Simulation summary

[PBEsol] SrCaZnPAs (space group #36): calculated largest spacing between adjacent energy levels near the Fermi level = 0.661 eV, calculated gap between the highest occupied and lowest unoccupied levels = 0.661 eV
[r²SCAN] Co2NiAl (space group P4/mmm), neutral Co-on-Ni antisite, 32-atom cell: N(E) within ~0.4 eV of EF = 0.674 states/eV per atom, spin polarization ratio near the Fermi energy = -57.66 %, total magnetic moment per cell = 26.53 Bohr magnetons, highest spin magnetic moment among all atomic sites = 1.708 Bohr magnetons
[PBEsol] NaSr2LaS4 (space group P2/m), neutral S vacancy (next to 2 La, 1 Na and 3 Sr), 32-atom cell (remark: doubtful): total magnetic moment per cell = 0.444 Bohr magnetons, highest spin magnetic moment among all atomic sites = 0.016 Bohr magnetons
[r2SCAN+SOC] BaAu3Ge (space group #107), (1 0 0) surface plane, 7.1 Å thick (remark: doubtful: it includes the strain energy of another functional's geometry): surface energy = 0.70 J m⁻²
[TASK] SrPb2SnTe4 (space group #123), neutral antisite tin on the tellurium sublattice (Sn_Te) (next to 2 Pb and 4 Sn), supercell size: 32 atoms: calculated largest spacing between adjacent energy levels near the Fermi level = 0.844 eV, calculated gap between the highest occupied and lowest unoccupied levels = 0.000 eV
[PBEsol] TlHSnF6 (space group P1), neutral Tl vacancy, 36-atom cell: total magnetic moment per cell = 1 Bohr magnetons, highest spin magnetic moment among all atomic sites = 0.290 Bohr magnetons
[r2SCAN+D3(BJ)] NbF4 (niobium tetrafluoride) (space group #139), nanosheet, 2 layers thick: WF = 5.22 eV
[PBEsol] Cu2AlTeSe2 (space group #36): heat of formation = -0.33 eV/atom
[HISS+SOC] Tl2HgGeTe4 (space group #121): calculated energy band gap = 0.72 eV
[HSE06] BaMg2S3 (space group #71), neutral magnesium monovacancy (V_Mg), pure-element reservoirs, 30-atom supercell (remark: doubtful: it includes the strain energy of another functional's geometry): formation energy E_f = 6.19 eV
[LDA] ordered Cd0.8Hg0.2S (space group #44): calculated energy band gap = 0.46 eV
[r²SCAN] VPdNi6 (space group #123), neutral antisite nickel on the palladium sublattice (Ni_Pd), supercell size: 32 atoms (remark: doubtful): mean outward relaxation of the nearest neighbours around the defect = -0.057 angstrom, maximum host-atom displacement = 0.061 angstrom
[r²SCAN] BeZn4S3Te2 (space group #160): cell volume per atom = 22.0 Å^3/atom
[PBEsol+D3(BJ)] In2S2Se, sheet: calculated largest spacing between adjacent energy levels near the Fermi level = 0.634 eV, calculated gap between the highest occupied and lowest unoccupied levels = 0.634 eV
[HSEsol] MgZr2N3 (space group #62): calculated energy band gap = 0.00 eV
[HISS] TiCrAl6 (space group #123), neutral titanium monovacancy (V_Ti), supercell size: 32 atoms: N(E) within ~0.4 eV of EF = 0.286 states/eV per atom, spin polarization ratio near the Fermi energy = -28.02 %, total magnetic moment per cell = 11.87 Bohr magnetons, highest spin magnetic moment among all atomic sites = 3.540 Bohr magnetons